Calculated properties

[PBE0-D3(BJ)//ωB97X-D3(BJ)] gas-phase dissociation SiMe2F2 → SiMeF2 + CH3 (remark: not checked against measurements): D_0 = 4.03 eV
[r²SCAN on r²SCAN+rVV10 geometries] amorphous-phase HfSiO4, one N2 molecule, lowest-energy site in one cell, centered 2.59 Å from the nearest atom of the pristine glass, shortest contact N–O 2.65 Å (remark: not checked against measurements; a learned potential made the glass): incorporation energy E_inc (free-gas reference, negative means bound) = 0.27 eV
[rev-vdW-DF2] pseudomorphic Pt film on TiN(111), with the next N layer fully replaced by O (remark: the same calculation in r2SCAN+rVV10 missed its lab check on wetting; an idealized termination): ΔE per atom for adding monolayer 1 from unstrained bulk metal (< 0 for wetting) = 1.83 eV, formation energy per atom of monolayer 2 relative to the unstrained bulk metal = 0.02 eV, formation energy per atom of monolayer 3 relative to the unstrained bulk metal = 0.03 eV, excess surface energy of the monolayer-covered substrate over the bare substrate, bulk-metal reference = 3.79 J/m2
[RPBE + transition-state theory with r²SCAN vibrations] tetragonal Re2Al (#139), 0.2 at.% Al-rich (remark: the same calculation in r2SCAN missed its lab check on diffusion in compounds; a lower path may exist): Ea(Re, ∥ c, 300 °C) for net transport, non-tracer = 5.17 eV, log10 of the mass-transport (non-tracer) diffusion coefficient of Re along the c axis in cm²/s at 100 °C = -71.2, log10 of the mass-transport (non-tracer) diffusion coefficient of Re along the c axis in cm²/s at 300 °C = -46.9, log10 of the mass-transport (non-tracer) diffusion coefficient of Re along the c axis in cm²/s at 400 °C = -40.1
[ωB97M-V//PBE0-D3(BJ)] gas-phase reaction IrO2 → Ir + O2 (remark: not checked against measurements; unsure, as CCSD(T) disagrees; spin-orbit coupling is treated only roughly): reaction enthalpy ΔrH at T = 298 K = 418.7 kJ mol⁻¹
[DLPNO-CCSD(T)/CBS//B3LYP-D4 plus ωB97M-V/SMD solvation] Si–N bond cleavage by F⁻ in the silicon nitride cluster model Si(NH2)F2-NHSiH3 in aqueous solution, 3 additional explicit water molecules, 1 M etchant, associative mechanism (remark: this method missed its lab check; in ωB97M-V/SMD it lies below a neighboring minimum, so is no barrier from that side): Gibbs energy of the hydrogen-transfer transition state TS5 referenced to infinitely separated reactants at 25 °C = 12.1 kJ mol⁻¹
[PBEsol on r²SCAN+rVV10 geometries] Zn-doped, O-deficient anatase TiO2 (1 Zn_Ti + 1 V_O in 12 f.u.), lowest-energy configuration found, zero stress, space group Cm, ideal anatase axes with a ≤ b (remark: not checked against measurements): average BEC of Ti along a = 6.30 e, ⟨Z*bb⟩ of Ti = 5.81 e, Born effective charge along c averaged over all Ti ions = 5.60 e, average BEC of Zn along a = 2.74 e, ⟨Z*bb⟩ of Zn = 1.91 e, Born effective charge along c averaged over all Zn ions = 2.79 e
[CCSD(T)//PBE0-D3(BJ)] gas-phase reaction SeH(NEtMe) → Se + HNEtMe (remark: not checked against measurements; the products need a change of spin): single-step enthalpy barrier at 298 K = 134.3 kJ mol⁻¹
[B2GP-PLYP-D3(BJ)//ωB97X-D3(BJ)] gas-phase dissociative electron attachment e⁻ + Rh(iPr-amd)(CO) → Rh(iPr-amd)⁻ + CO, iPr-amd: N,N'-diisopropylacetamidinato (remark: not checked against measurements; a ground state's spin is unsure): reaction threshold energy from thermochemistry at 0 K = 2.32 eV
[r²SCAN-D4//ωB97X-D3(BJ)] gas-phase reaction CoCp(CO) + SiH3OH → CoH(OSiH3)Cp(CO), second reactant: a molecular model of a lone silanol, in its smallest model; surface modeled: silica (remark: not checked against measurements): enthalpic barrier at 298 K from infinitely separated reactants along the singlet reaction path = 36.6 kJ mol⁻¹
[a collision-limit estimate on CCSD(T)//PBE0-D3(BJ)] gas-phase reaction WCl4 → WCl3 + Cl (remark: not checked against measurements): log10 of an upper bound on the high-pressure rate constant in s⁻¹ at 200 °C = -22.4, log10 of an upper bound on the high-pressure rate constant in s⁻¹ at 300 °C = -15.5, log10 of an upper bound on the high-pressure rate constant in s⁻¹ at 400 °C = -10.6
[r²SCAN+rVV10] clean Ir(111) slab, etch step CF4(g) → CF3 (on 1 Ir) + F (on 1 Ir) (CF4 breaking its C-F bond), surface unit cell of 1.02 nm²: ΔZPE of activation from the adsorbed state = -0.10 eV, ZPE correction to the transition-state energy (vs. separated reactants) = -0.09 eV, zero-point correction to the adsorption energy before reaction = 0.01 eV, reaction ZPE change, ΔZPE_rxn (product minus separated reactants) = -0.05 eV